At the PBE+D3(BJ) level, cubic CsHgCl$_{3}$ (space group Pm$\bar{3}$m) shows a lowest Γ-point phonon frequency excluding acoustic modes (imaginary reported as negative) of 36.28 cm-1. At the PBE0 level, ordered Al$_{0.5}$Ga$_{0.5}$Sb$_{0.5}$As$_{0.5}$ (space group Cm) shows a calculated E$_{g}$^dir of 1.250 eV.